Task: estimate the r2SCAN result for AcS$_3$ [P6$_3$/m].
Answer: theoretical E$_g$ 0.5 eV